First-principles data

Compound	Symmetry	Functional	avg. Bader vol. (La) [Å3]	avg. Bader vol. (Pt) [Å3]	avg. Bader vol. (Zn) [Å3]
La4PtZn3	P4/mmm	r²SCAN	24.4	29.8	26.9